Relaxed structures from a DFT study of interstitial H near the interface of amorphous SiO2 on β-Ga2O3(-201)

They can include metastable forms and reference structures, such as a clean host or a free molecule. Learned potentials proposed many of the starting structures, and made any amorphous part.

A periodic cell (Ga60HO156Si33, charge -1), relaxed in r2SCAN:
250
Lattice="10.5862 0 0 0.3246 10.5813 0 0 0 27.0751" pbc="T T T"
Ga 4.163 6.891 0.371
Ga 8.068 0.625 0.492
Ga 6.335 9.023 0.528
Ga 10.331 2.885 0.682
Ga 1.803 4.794 0.692
O 3.563 5.199 0.812
O 9.873 1.095 0.885
O 1.509 3.038 1.089
O 8.967 6.479 1.058
O 5.823 7.31 1.059
O 8.06 9.485 1.122
O 2.136 0.331 1.22
O 10.763 8.88 1.328
O 3.039 8.031 1.408
O 7.011 1.732 1.459
O 4.192 2.416 1.496
O 6.34 4.581 1.498
O 5.228 10.125 1.548
O 9.141 3.846 1.606
O 0.877 5.984 1.709
Ga 4.626 4.131 2.238
Ga 0.207 0.067 2.344
Ga 5.395 1.215 2.333
Ga 2.545 2.114 2.404
Ga 7.483 3.341 2.372
Ga 6.625 6.231 2.399
Ga 1.471 7.584 2.45
Ga 8.953 8.523 2.447
Ga 3.628 9.612 2.4
Ga 9.73 5.472 2.543
O 0.845 1.56 3.321
O 7.363 7.855 3.287
O 3.02 3.716 3.397
O 5.112 5.71 3.439
O 10.095 7.295 3.435
O 1.74 9.348 3.357
O 9.594 10.083 3.389
O 3.529 0.767 3.466
O 5.823 2.924 3.487
O 7.994 5.221 3.467
O 6.394 0.155 3.698
O 8.573 2.315 3.71
O 4.537 8.586 3.736
O 0.172 4.406 3.765
O 2.335 6.575 3.815
Ga 8.061 0.649 4.21
Ga 10.278 2.704 4.216
Ga 1.886 4.847 4.241
Ga 6.246 9.046 4.18
Ga 4.065 6.91 4.277
Ga 1.573 9.439 5.239
Ga 3.45 0.95 5.301
Ga 5.624 3.101 5.285
Ga 7.807 5.225 5.302
Ga 9.971 7.328 5.297
O 5.113 1.439 5.918
O 7.304 3.568 5.923
O 9.487 5.667 5.927
O 1.055 7.795 5.893
O 3.233 9.873 5.891
O 0.091 0.053 6.047
O 8.786 8.519 6.044
O 7.92 0.734 6.093
O 2.293 2.155 6.097
O 10.13 2.827 6.099
O 4.464 4.269 6.107
O 1.712 4.931 6.116
O 6.62 6.402 6.063
O 3.876 7.044 6.129
O 6.052 9.178 6.065
Ga 6.131 0.357 7.112
Ga 0.737 1.572 7.095
Ga 8.331 2.468 7.098
Ga 2.925 3.68 7.127
Ga 10.541 4.556 7.115
Ga 5.084 5.802 7.111
Ga 2.116 6.684 7.096
Ga 7.227 7.94 7.082
Ga 4.278 8.814 7.105
Ga 9.428 10.05 7.055
O 9.533 1.232 8.107
O 3.299 5.426 8.136
O 5.477 7.564 8.103
O 2.726 8.212 8.137
O 7.641 9.687 8.096
O 4.897 10.358 8.142
O 6.812 1.874 8.214
O 1.133 3.328 8.175
O 8.986 3.957 8.206
O 0.568 6.092 8.154
O 8.259 6.842 8.325
O 10.435 8.979 8.297
O 1.726 0.511 8.359
O 3.938 2.63 8.408
O 6.11 4.736 8.357
Ga 9.96 7.293 8.829
Ga 7.798 5.163 8.908
Ga 1.551 9.403 8.868
Ga 3.415 0.951 8.981
Ga 5.625 3.068 8.976
Ga 9.351 1.362 9.933
Ga 7.422 9.851 9.946
Ga 0.963 3.44 10.039
Ga 3.136 5.546 9.977
Ga 5.274 7.701 9.95
O 6.987 8.13 10.444
O 9.14 10.281 10.446
O 4.821 6.004 10.495
O 0.409 1.797 10.614
O 2.632 3.907 10.639
O 9.827 7.326 10.695
O 4.191 8.943 10.698
O 1.328 9.447 10.712
O 5.975 0.389 10.84
O 3.158 1.163 10.802
O 5.607 3.255 10.842
O 7.664 5.217 10.794
O 2.037 6.79 10.775
O 10.368 4.591 10.945
O 8.315 2.314 11.271
Ga 7.987 7.054 11.607
Ga 10.225 9.188 11.609
Ga 0.504 6.199 11.69
Ga 5.744 4.945 11.8
Ga 2.701 8.39 11.75
Ga 1.494 0.711 11.907
Ga 6.418 1.866 11.994
Ga 3.554 2.814 12.009
Ga 8.778 4.154 11.987
Ga 4.669 10.471 11.965
O 8.668 8.65 12.496
O 10.389 0.177 12.664
O 6.38 6.484 12.652
O 2.945 10.02 12.71
O 4.761 1.605 12.813
O 0.696 7.866 12.839
Ga 9.126 1.421 12.905
O 1.938 2.32 12.942
O 4.209 4.434 12.851
O 1.417 5.178 13.032
O 8.963 5.953 12.96
O 3.65 7.304 13.015
O 6.961 3.691 13.178
O 5.698 9.395 13.203
O 7.485 0.762 13.352
O 9.68 3.114 13.358
Ga 7.481 9.528 13.538
Ga 3.1 5.696 13.583
Ga 0.841 3.549 13.732
Ga 5.387 7.652 13.721
Si 8.386 6.58 14.424
Si 0.534 7.888 14.467
O 7.37 7.865 14.548
Si 6.952 3.873 14.828
O 0.829 9.392 14.948
O 1.648 6.886 15.085
O 9.758 7.219 15.055
O 7.756 5.262 15.172
O 0.717 4.198 15.449
O 4.806 7.245 15.401
O 7.617 2.556 15.525
O 5.459 3.959 15.504
O 9.187 0.372 15.632
O 3.117 5.158 15.647
Si 1.48 5.507 15.946
Si 0.426 10.444 16.094
O 1.069 1.161 16.292
Si 8.033 1.261 16.385
O 3.171 2.793 16.443
Si 4.136 4.085 16.402
Si 4.8 8.04 16.759
O 3.852 9.384 16.837
O 6.77 0.362 16.882
O 6.318 8.491 17.174
Si 2.036 2.016 17.301
O 0.923 5.933 17.379
O 0.458 9.557 17.435
O 8.81 1.706 17.723
O 4.441 4.567 17.926
O 4.172 7.141 17.976
Si 6.68 9.817 18.012
O 2.921 1.052 18.224
O 7.963 4.13 18.164
O 1.204 2.952 18.339
Si 3.739 10.115 18.292
O 9.072 6.406 18.646
Si 10.694 6.268 18.737
Si 4.803 5.911 18.795
O 6.403 6.153 18.802
O 5.29 10.161 18.836
Si 8.324 2.721 18.861
Si 0.934 9.203 18.938
O 7.929 9.569 19.026
Si 7.821 5.466 19.075
O 2.526 9.418 19.14
O 0.661 7.659 19.294
O 6.962 2.189 19.575
Si 0.505 3.45 19.728
O 0.448 5.064 19.739
O 9.594 2.851 19.844
O 10.5 10.101 19.836
O 4.229 5.89 20.305
Si 8.95 9.823 20.272
O 7.838 4.989 20.621
O 8.097 0.5 21.111
Si 6.893 1.558 21.083
O 1.237 3.059 21.087
O 9.005 8.594 21.326
O 5.479 0.83 21.369
O 3.269 10.263 21.692
Si 4.319 5.56 21.908
O 3.475 2.314 21.953
Si 7.245 4.37 22.005
Si 4.051 0.835 22.138
O 7.292 2.753 22.088
O 5.669 4.698 22.121
Si 2.269 3.319 22.296
O 2.949 4.78 22.289
O 0.799 8.817 22.481
Si 9.749 8.698 22.777
Si 2.077 9.799 22.771
O 4.435 6.813 22.912
O 1.114 0.628 23.198
O 8.197 4.962 23.152
O 9.237 10.042 23.546
O 9.28 7.371 23.573
O 4.284 0.675 23.73
O 1.509 3.07 23.726
O 2.916 9.219 24.011
Si 8.232 6.248 24.138
O 5.44 8.865 24.178
O 6.704 6.705 24.257
Si 5.193 7.26 24.306
Si 0.951 1.691 24.392
Si 4.297 9.908 24.561
O 9.977 1.579 24.812
Si 8.997 0.252 24.967
O 8.711 5.784 25.588
O 4.337 6.929 25.616
O 7.725 0.799 25.763
O 1.769 1.354 25.757
O 9.869 9.656 25.955
H 6.47 9.153 26.105
O 4.083 10.306 26.115
O 10.793 7.216 26.33
O 1.75 9.357 26.357
Si 2.279 0.103 26.678
O 0.148 4.626 26.709
Si 9.775 6.008 26.774
Si 0.33 8.758 26.757

A periodic cell (Ga60HO156Si33, net moment 1 μB), relaxed in r2SCAN:
250
Lattice="10.5862 0 0 0.3246 10.5813 0 0 0 27.0751" pbc="T T T"
Ga 8.017 0.594 0.392
Ga 4.139 6.838 0.356
Ga 1.798 4.792 0.564
Ga 10.294 2.896 0.669
O 9.807 1.108 0.843
O 5.867 7.176 0.911
O 8.076 9.393 0.912
O 3.56 5.196 0.983
O 1.468 3.07 1.102
O 8.957 6.527 1.083
O 2.069 0.333 1.223
Ga 6.405 8.844 1.349
O 10.773 8.873 1.267
O 6.965 1.636 1.434
O 3.057 8.01 1.389
O 4.147 2.382 1.492
O 6.333 4.466 1.488
O 5.151 10.109 1.521
O 9.103 3.843 1.628
O 0.862 5.963 1.644
Ga 0.181 0.072 2.284
Ga 7.473 3.225 2.339
Ga 4.604 4.074 2.277
Ga 6.634 6.099 2.344
Ga 9.063 8.448 2.287
Ga 5.336 1.203 2.354
Ga 2.495 2.113 2.4
Ga 1.502 7.52 2.427
Ga 3.544 9.608 2.433
Ga 9.738 5.448 2.548
O 7.234 7.992 2.994
O 0.812 1.534 3.302
O 1.73 9.303 3.332
O 9.556 10.043 3.275
O 5.13 5.675 3.419
O 10.089 7.271 3.419
O 3.507 0.737 3.461
O 5.811 2.862 3.483
O 3.029 3.645 3.455
O 7.995 5.313 3.475
O 6.39 0.083 3.644
O 8.556 2.262 3.684
O 4.568 8.528 3.679
O 0.172 4.375 3.751
O 2.353 6.516 3.785
Ga 8.06 0.586 4.186
Ga 10.255 2.679 4.213
Ga 1.886 4.8 4.251
Ga 4.074 6.864 4.277
Ga 6.223 9.029 4.279
Ga 1.565 9.407 5.231
Ga 3.433 0.928 5.308
Ga 5.617 3.067 5.293
Ga 7.797 5.214 5.313
Ga 9.964 7.303 5.292
O 5.116 1.39 5.887
O 7.307 3.541 5.886
O 9.489 5.637 5.91
O 1.056 7.755 5.861
O 3.241 9.827 5.852
O 0.075 0.025 6.013
O 6.602 6.406 6.035
O 8.747 8.496 5.992
O 7.91 0.698 6.063
O 2.278 2.13 6.09
O 10.118 2.799 6.085
O 4.46 4.245 6.096
O 1.706 4.904 6.114
O 3.871 7.018 6.117
O 6.037 9.151 6.098
Ga 9.413 10.023 7.041
Ga 6.118 0.346 7.137
Ga 0.722 1.544 7.091
Ga 8.326 2.444 7.086
Ga 2.917 3.655 7.131
Ga 10.533 4.53 7.12
Ga 5.074 5.779 7.116
Ga 2.106 6.652 7.095
Ga 7.223 7.909 7.114
Ga 4.254 8.789 7.128
O 9.523 1.202 8.092
O 3.299 5.401 8.132
O 0.562 6.066 8.143
O 5.467 7.535 8.105
O 2.705 8.186 8.121
O 7.638 9.661 8.089
O 4.878 10.339 8.131
O 6.801 1.861 8.187
O 1.127 3.299 8.168
O 8.978 3.93 8.187
O 1.723 0.474 8.331
O 6.12 4.707 8.332
O 8.269 6.803 8.304
O 10.431 8.938 8.256
O 3.942 2.598 8.388
Ga 9.962 7.264 8.837
Ga 7.8 5.132 8.919
Ga 1.533 9.378 8.866
Ga 3.4 0.929 8.985
Ga 5.62 3.05 8.98
Ga 9.36 1.331 9.934
Ga 0.97 3.412 10.043
Ga 3.143 5.515 9.984
Ga 5.283 7.661 9.966
Ga 7.44 9.812 9.957
O 7.006 8.085 10.418
O 9.163 10.239 10.417
O 4.836 5.958 10.482
O 0.426 1.759 10.592
O 2.647 3.868 10.625
O 9.835 7.297 10.692
O 4.197 8.911 10.688
O 1.331 9.414 10.702
O 5.987 0.36 10.824
O 3.163 1.133 10.798
O 5.624 3.227 10.837
O 7.676 5.188 10.793
O 2.039 6.761 10.764
O 10.373 4.563 10.936
O 8.328 2.279 11.269
Ga 7.994 7.027 11.613
Ga 10.235 9.16 11.612
Ga 0.511 6.168 11.695
Ga 2.707 8.357 11.748
Ga 5.752 4.912 11.814
Ga 1.502 0.685 11.91
Ga 6.434 1.831 11.987
Ga 3.56 2.789 12.02
Ga 8.787 4.125 11.992
Ga 4.677 10.441 11.961
O 8.666 8.634 12.477
O 6.386 6.463 12.638
O 10.397 0.151 12.656
O 2.953 9.989 12.7
O 4.773 1.575 12.8
O 0.712 7.843 12.834
Ga 9.138 1.394 12.927
O 1.944 2.292 12.937
O 4.213 4.407 12.853
O 1.434 5.144 13.022
O 8.983 5.934 12.955
O 3.664 7.271 13.004
O 6.984 3.675 13.175
O 5.712 9.364 13.19
O 7.493 0.735 13.35
O 9.697 3.089 13.357
Ga 7.491 9.501 13.546
Ga 3.109 5.674 13.603
Ga 0.857 3.524 13.741
Ga 5.397 7.625 13.719
Si 8.417 6.561 14.427
O 7.39 7.838 14.539
Si 0.565 7.866 14.467
Si 6.987 3.854 14.831
O 0.875 9.365 14.947
O 1.672 6.846 15.069
O 9.784 7.209 15.052
O 7.797 5.24 15.17
O 4.826 7.216 15.399
O 7.656 2.536 15.519
O 5.499 3.955 15.508
O 0.746 4.172 15.455
O 9.246 0.365 15.614
O 3.146 5.138 15.662
Si 1.507 5.48 15.958
Si 0.479 10.424 16.092
O 1.131 1.134 16.283
Si 8.093 1.247 16.383
O 3.231 2.768 16.426
Si 4.178 4.071 16.412
Si 4.841 8.014 16.759
O 3.893 9.357 16.834
O 6.839 0.337 16.878
O 6.367 8.463 17.149
Si 2.1 1.992 17.288
O 0.946 5.92 17.383
O 0.505 9.543 17.437
O 8.89 1.699 17.706
O 4.477 4.549 17.939
O 4.23 7.121 17.988
Si 6.737 9.783 17.994
O 2.988 1.036 18.217
O 8.069 4.127 18.179
O 1.272 2.942 18.316
Si 3.795 10.096 18.287
O 9.127 6.405 18.704
Si 4.851 5.89 18.812
O 6.453 6.114 18.823
Si 10.749 6.254 18.763
O 5.35 10.127 18.82
Si 8.423 2.708 18.858
Si 0.988 9.192 18.941
O 7.987 9.524 19.005
Si 7.881 5.448 19.103
O 2.579 9.415 19.145
O 0.733 7.645 19.304
O 7.05 2.177 19.549
Si 0.6 3.426 19.721
O 0.525 5.04 19.752
O 10.547 10.086 19.839
O 9.69 2.817 19.854
O 4.273 5.883 20.327
Si 8.994 9.787 20.258
O 7.885 4.957 20.646
Si 6.922 1.536 21.043
O 1.395 3.012 21.044
O 8.094 0.442 21.104
O 5.47 0.861 21.266
O 9.079 8.541 21.295
O 3.293 10.257 21.722
Si 4.359 5.568 21.933
Si 7.277 4.335 22.02
O 7.296 2.716 22.077
Si 4.125 0.781 22.163
O 3.526 2.261 22.207
O 5.713 4.715 22.158
Si 2.314 3.301 22.336
O 3.003 4.761 22.33
O 0.855 8.774 22.54
Si 9.791 8.64 22.757
Si 2.137 9.76 22.816
O 4.45 6.843 22.939
O 8.241 4.893 23.183
O 1.169 0.572 23.289
O 9.236 9.983 23.495
O 9.284 7.325 23.559
O 4.572 0.445 23.679
O 1.437 3.08 23.709
O 3.035 9.171 24.022
Si 8.229 6.209 24.127
O 6.685 6.617 24.211
Si 0.888 1.704 24.385
Si 5.174 7.133 24.395
O 9.893 1.587 24.714
O 5.469 8.705 24.716
Si 4.376 9.864 24.655
Si 8.973 0.226 24.887
O 8.641 5.832 25.625
O 4.26 6.591 25.614
O 7.664 0.701 25.675
O 1.628 1.405 25.81
O 9.932 9.691 25.898
H 2.504 5.178 26.021
O 4.056 10.482 26.116
O 10.778 7.209 26.301
O 1.799 9.346 26.337
Si 2.233 0.155 26.668
O 10.615 4.599 26.699
Si 0.36 8.757 26.691
Si 9.738 6.027 26.774

A periodic cell (Ga60HO156Si33, charge +1), relaxed in r2SCAN:
250
Lattice="10.5862 0 0 0.3246 10.5813 0 0 0 27.0751" pbc="T T T"
Ga 8.1 0.53 0.327
Ga 4.105 6.86 0.284
H 6.387 2.214 0.539
Ga 10.267 2.917 0.663
Ga 1.759 4.79 0.679
O 3.518 5.183 0.834
O 9.785 1.132 0.895
O 5.83 7.201 0.899
O 8.041 9.428 0.956
O 1.44 3.048 1.113
O 8.954 6.55 1.075
O 2.082 0.343 1.232
O 6.892 1.741 1.225
O 10.759 8.898 1.284
O 3.045 8.019 1.373
Ga 6.363 8.864 1.363
O 4.164 2.389 1.503
O 6.297 4.462 1.469
O 9.069 3.883 1.589
O 5.142 10.157 1.552
O 0.84 6.006 1.684
Ga 4.54 4.13 2.22
Ga 0.178 0.069 2.317
Ga 6.586 6.126 2.312
Ga 9.048 8.447 2.3
Ga 2.475 2.111 2.402
Ga 1.511 7.55 2.44
Ga 3.531 9.608 2.422
Ga 5.245 1.212 2.514
Ga 7.481 3.377 2.487
Ga 9.722 5.475 2.553
O 7.213 7.981 2.989
O 0.816 1.528 3.325
O 1.73 9.316 3.34
O 9.555 10.034 3.297
O 2.995 3.687 3.397
O 5.088 5.686 3.375
O 10.029 7.261 3.44
O 3.512 0.767 3.49
O 5.836 2.849 3.492
O 7.932 5.234 3.455
O 6.43 0.087 3.597
O 8.567 2.231 3.617
O 0.157 4.368 3.724
O 4.57 8.539 3.665
O 2.349 6.528 3.783
Ga 8.083 0.576 4.23
Ga 10.252 2.678 4.225
Ga 1.862 4.819 4.26
Ga 4.068 6.878 4.285
Ga 6.222 9.04 4.283
Ga 5.603 3.08 5.317
Ga 7.774 5.232 5.332
Ga 9.937 7.328 5.317
Ga 1.542 9.425 5.253
Ga 3.408 0.941 5.355
O 1.042 7.763 5.848
O 3.228 9.83 5.842
O 5.114 1.389 5.864
O 7.308 3.541 5.857
O 9.473 5.643 5.883
O 0.049 0.05 6.011
O 6.576 6.434 6.01
O 8.721 8.528 5.989
O 7.898 0.72 6.073
O 2.251 2.157 6.084
O 10.094 2.812 6.081
O 4.436 4.264 6.079
O 1.685 4.918 6.11
O 3.856 7.034 6.116
O 6.026 9.177 6.09
Ga 0.699 1.566 7.111
Ga 8.308 2.465 7.107
Ga 2.894 3.676 7.145
Ga 10.511 4.549 7.127
Ga 5.052 5.799 7.124
Ga 2.086 6.67 7.103
Ga 7.202 7.932 7.123
Ga 4.235 8.803 7.14
Ga 9.394 10.044 7.071
Ga 6.098 0.364 7.157
O 9.505 1.223 8.104
O 3.282 5.416 8.129
O 0.537 6.087 8.128
O 5.454 7.554 8.101
O 2.685 8.204 8.114
O 7.621 9.682 8.094
O 4.853 10.362 8.118
O 6.775 1.888 8.174
O 1.107 3.317 8.168
O 8.954 3.958 8.174
O 10.426 8.945 8.244
O 1.716 0.483 8.318
O 6.113 4.717 8.307
O 8.261 6.813 8.28
O 3.933 2.607 8.37
Ga 7.78 5.156 8.931
Ga 9.944 7.281 8.85
Ga 1.52 9.394 8.879
Ga 3.383 0.948 8.998
Ga 5.599 3.074 8.99
Ga 9.355 1.344 9.96
Ga 3.131 5.532 9.996
Ga 5.273 7.675 9.977
Ga 7.435 9.822 9.977
Ga 0.959 3.429 10.057
O 7.003 8.087 10.399
O 9.166 10.241 10.4
O 4.834 5.964 10.464
O 0.431 1.768 10.582
O 2.646 3.876 10.613
O 9.822 7.311 10.695
O 4.182 8.93 10.677
O 1.32 9.429 10.705
O 5.977 0.38 10.816
O 3.154 1.151 10.803
O 5.619 3.246 10.837
O 7.666 5.204 10.794
O 2.021 6.78 10.754
O 10.358 4.58 10.933
O 8.321 2.291 11.278
Ga 7.981 7.045 11.624
Ga 10.226 9.176 11.624
Ga 0.499 6.183 11.704
Ga 5.74 4.928 11.823
Ga 2.696 8.374 11.75
Ga 1.493 0.705 11.923
Ga 6.429 1.847 11.99
Ga 3.55 2.81 12.034
Ga 8.774 4.139 12.002
Ga 4.669 10.46 11.967
O 8.645 8.661 12.468
O 6.371 6.487 12.629
O 10.383 0.174 12.653
O 2.945 10.006 12.7
O 4.767 1.594 12.799
O 4.199 4.431 12.85
O 0.701 7.864 12.833
O 1.932 2.312 12.938
Ga 9.129 1.41 12.97
O 1.431 5.157 13.014
O 8.976 5.954 12.956
O 3.659 7.283 12.99
O 6.98 3.697 13.171
O 5.706 9.379 13.18
O 7.478 0.749 13.353
O 9.693 3.108 13.363
Ga 3.098 5.698 13.62
Ga 7.482 9.516 13.562
Ga 5.384 7.645 13.72
Ga 0.851 3.546 13.753
Si 8.416 6.578 14.436
Si 0.563 7.889 14.47
O 7.385 7.852 14.539
Si 6.984 3.872 14.834
O 0.874 9.387 14.946
O 1.673 6.862 15.056
O 9.783 7.23 15.054
O 7.794 5.256 15.172
O 4.814 7.245 15.396
O 7.654 2.551 15.514
O 5.493 3.973 15.496
O 0.738 4.199 15.46
O 9.246 0.394 15.601
O 3.143 5.157 15.653
Si 1.506 5.504 15.962
Si 0.478 10.449 16.093
O 1.128 1.159 16.285
Si 8.092 1.265 16.384
O 3.222 2.788 16.419
Si 4.174 4.087 16.407
Si 4.836 8.04 16.76
O 3.89 9.383 16.838
O 6.843 0.353 16.88
O 6.362 8.487 17.151
Si 2.098 2.015 17.293
O 0.953 5.957 17.381
O 0.498 9.567 17.438
O 8.894 1.716 17.704
O 4.476 4.566 17.93
O 4.224 7.139 17.982
Si 6.735 9.804 18.002
O 2.989 1.063 18.22
O 8.064 4.137 18.174
O 1.274 2.969 18.321
Si 3.793 10.122 18.291
O 9.123 6.426 18.683
Si 4.854 5.908 18.799
O 6.455 6.134 18.8
Si 10.745 6.283 18.758
O 5.348 10.152 18.826
Si 8.425 2.723 18.858
Si 0.986 9.217 18.941
O 7.982 9.547 19.019
Si 7.88 5.467 19.086
O 2.576 9.441 19.148
O 0.724 7.672 19.306
O 7.058 2.182 19.556
Si 0.595 3.456 19.722
O 0.515 5.069 19.746
O 10.547 10.11 19.843
O 9.69 2.837 19.854
O 4.286 5.896 20.316
Si 8.997 9.807 20.265
O 7.884 4.983 20.633
O 8.109 0.457 21.128
Si 6.938 1.552 21.054
O 1.38 3.062 21.058
O 5.496 0.865 21.303
O 9.089 8.56 21.306
O 3.311 10.285 21.731
Si 4.38 5.599 21.921
Si 7.287 4.359 22.007
O 3.54 2.309 22.145
O 7.313 2.74 22.08
Si 4.129 0.826 22.164
O 5.725 4.736 22.163
Si 2.333 3.347 22.323
O 3.02 4.808 22.337
O 0.881 8.787 22.533
Si 9.822 8.65 22.752
Si 2.158 9.778 22.815
O 4.502 6.892 22.902
O 8.256 4.922 23.167
O 1.176 0.582 23.304
O 9.294 9.999 23.513
O 9.316 7.349 23.579
O 4.513 0.543 23.714
O 1.484 3.101 23.714
O 3.046 9.191 24.03
Si 8.256 6.224 24.12
O 6.722 6.653 24.242
Si 0.936 1.732 24.386
Si 5.211 7.195 24.356
O 5.521 8.777 24.635
Si 4.387 9.897 24.643
O 9.94 1.622 24.75
Si 8.997 0.277 24.869
O 7.676 0.78 25.645
O 8.686 5.803 25.611
O 4.276 6.687 25.566
O 1.681 1.436 25.817
O 9.872 9.763 25.98
O 4.075 10.447 26.142
O 10.77 7.259 26.305
O 1.766 9.396 26.329
Si 2.254 0.172 26.669
O 10.696 4.653 26.721
Si 0.341 8.802 26.705
Si 9.757 6.054 26.766
